Relaxed structures from a DFT study of perovskite BaTiO3 with 1 Al for Ti and 1 interstitial H in 8 formula units; lowest arrangement found, stress-free

They can include metastable forms, forms that only their symmetry keeps from distorting, and reference structures, such as a clean host or a free molecule. Many lattices were held, and may come from another functional. Learned potentials proposed many of the starting structures, and made any amorphous part.

A crystal, started in the perovskite structure (1 Al, 8 Ba, 1 H, 24 O and 7 Ti atoms), loosely relaxed in PBEsol with the lattice free:
41
Lattice="8.0431 -0.0063 -0.0318 -0.0064 7.9668 -0.0007 -0.0317 -0.0007 7.897" pbc="T T T"
O 1.989 1.988 0.012
Ba 0.063 3.978 0.011
O 1.993 5.969 0.025
Ba 0.058 7.951 0.012
O 6.019 0.048 1.939
O 3.99 2.001 1.944
O 6.018 4.033 1.934
Ti 6.142 5.909 1.907
Ti 2.102 6.011 1.912
O 3.973 5.982 1.946
O 8 5.977 1.94
Ti 6.127 1.926 1.983
Ti 2.146 2.026 1.966
O 7.98 1.995 1.971
O 2.008 3.966 1.981
O 2.004 7.948 1.98
O 5.98 2.026 3.919
Ba 0.078 3.975 3.944
Ba 4.063 4.08 3.88
O 6.017 6.004 3.92
Ba 4.063 7.87 3.886
Ba 0.075 7.953 3.946
O 2.1 1.988 4.006
O 1.985 5.97 3.951
H 3.56 1.995 4.93
O 6.018 0.061 5.879
Ti 6.167 1.926 5.909
O -0.019 2 5.918
O 3.907 2.002 5.867
O 1.952 3.997 5.948
O 6.012 4.021 5.883
Ti 6.124 5.903 5.875
Ti 2.082 5.972 5.881
O 3.959 5.985 5.909
O 7.965 5.982 5.898
O 1.95 7.958 5.949
Al 1.876 1.986 5.996
Ba 4.019 0.005 7.838
O 5.977 2.021 7.821
Ba 4.013 3.977 7.838
O 5.99 6.008 7.871

A crystal, started in the perovskite structure (1 Al, 8 Ba, 1 H, 24 O and 7 Ti atoms), relaxed in PBEsol with the lattice free:
41
Lattice="8.0323 -0.0139 0.0236 -0.0144 8.0058 -0.002 0.0237 -0.0019 7.8808" pbc="T T T"
Ba 0.058 3.993 0.006
O 1.961 6.029 0.006
O 5.976 6.047 0.016
Ba 0.052 7.996 0.008
Ti 6.103 5.929 1.946
Ti 2.067 5.953 1.937
O 1.995 0.05 1.966
O 5.991 0.069 1.989
Ti 2.115 1.948 1.98
Ti 6.081 1.925 2.036
O 3.97 2.036 1.954
O 7.932 2.026 2.036
O 1.982 4.064 1.962
O 5.989 4.073 1.98
O 3.944 6.033 1.961
O 7.971 6.026 1.976
O 2.024 2.026 3.942
Ba 0.056 4.005 3.929
Ba 3.999 4.105 3.895
O 1.968 6.026 3.922
Ba 4.002 7.898 3.909
Ba 0.054 7.982 3.933
O 5.87 2.045 4.003
O 5.995 6.042 3.955
H 4.279 2.018 5.006
O 1.994 0.003 5.902
O 6.051 0.08 5.93
O 0.037 2.022 5.884
Al 1.97 1.997 5.905
O 3.925 2.02 5.922
O 1.985 4.044 5.901
O 6.031 4.043 5.926
Ti 6.119 5.916 5.909
Ti 2.086 6.006 5.902
O 3.971 6.021 5.91
O 7.969 6.012 5.932
Ti 6.246 1.925 5.996
Ba 4.044 -0.003 7.855
O 2.004 2.022 7.864
O 6.04 2.041 7.877
Ba 4.034 3.987 7.856

A crystal, started in the perovskite structure (1 Al, 8 Ba, 1 H, 24 O and 7 Ti atoms), relaxed in r2SCAN+rVV10 with the lattice free:
41
Lattice="8.0566 -0.0147 0.0158 -0.0152 8.0455 -0.0017 0.016 -0.0015 7.9006" pbc="T T T"
Ba 0.056 4.011 0.004
O 1.969 6.062 0.008
Ba 0.048 8.035 0.006
Ti 2.075 5.973 1.938
Ti 6.124 5.952 1.945
O 2.005 0.061 1.971
O 6.015 0.077 1.985
Ti 2.122 1.948 1.985
Ti 6.106 1.928 2.03
O 3.979 2.046 1.963
O 7.959 2.034 2.025
O 1.991 4.093 1.966
O 6.011 4.101 1.976
O 3.952 6.063 1.962
O 7.991 6.054 1.974
Ba 0.054 4.021 3.939
Ba 4.015 4.12 3.904
O 1.976 6.059 3.932
Ba 4.016 7.937 3.916
Ba 0.05 8.024 3.943
O 2.033 2.037 3.961
O 5.918 2.056 3.997
O 6.011 6.07 3.959
H 4.196 2.02 5.022
O 1.995 0.012 5.918
O 6.061 0.091 5.933
O 0.032 2.032 5.904
Al 1.96 1.988 5.928
O 3.917 2.033 5.942
O 1.986 4.074 5.917
O 6.042 4.07 5.931
Ti 6.136 5.939 5.918
Ti 2.09 6.029 5.913
O 7.982 6.042 5.939
O 3.973 6.052 5.922
Ti 6.258 1.932 5.992
Ba 4.047 -0.003 7.871
O 2.005 2.034 7.88
O 6.05 2.052 7.882
Ba 4.038 4.005 7.873
O 6.014 6.074 7.909

A crystal, started in the perovskite structure (1 Al, 8 Ba, 1 H, 24 O and 7 Ti atoms), relaxed in LDA with the lattice free:
41
Lattice="7.9344 -0.0074 0.0252 -0.0079 7.9068 -0.0015 0.0251 -0.0013 7.8316" pbc="T T T"
Ba 0.051 3.953 0.007
O 5.916 5.968 0.018
Ba 0.048 7.905 0.009
O 3.935 2.008 1.945
Ti 2.027 5.909 1.927
Ti 6.013 5.879 1.935
O 1.97 0.031 1.953
O 5.923 0.055 1.978
Ti 5.992 1.926 2.023
Ti 2.069 1.953 1.968
O 7.854 2.002 2.023
O 1.962 3.997 1.95
O 5.922 4.008 1.972
O 3.917 5.957 1.951
O 7.892 5.953 1.966
O 2.005 1.997 3.916
Ba 0.048 3.963 3.906
Ba 3.946 4.06 3.873
O 1.953 5.949 3.899
O 5.936 5.964 3.931
Ba 3.952 7.811 3.884
Ba 0.048 7.894 3.908
O 5.801 2.014 3.981
H 4.264 1.997 4.963
O 0.042 1.996 5.85
O 1.976 0.005 5.865
O 5.977 0.065 5.896
Al 1.955 1.984 5.867
O 3.895 1.996 5.878
O 1.971 3.984 5.864
O 5.964 3.982 5.893
Ti 2.045 5.94 5.867
O 3.948 5.948 5.875
Ti 6.029 5.873 5.873
O 7.894 5.943 5.899
Ti 6.165 1.928 5.963
Ba 3.991 0.007 7.809
O 1.99 1.994 7.816
O 5.97 2.012 7.835
Ba 3.984 3.947 7.809
O 1.974 5.949 7.836
